Calculated properties

Q: What does r2SCAN meta-GGA give for a Ga dangling bond (backed by three N) with added NH2 near the interface of HfO2 on GaN(0001) (0.7 Å from the HfO2/Ga-face GaN(0001) interface (interface 1), on the GaN side) (remark: one site in one model; the site was built around H, so may be tight; a lower structure may be missing; its depth differs with its charge; not checked against measurements)?
A: The binding energy (positive if bound) relative to a free NH2 radical, charge +1 before and after is 1.80 eV.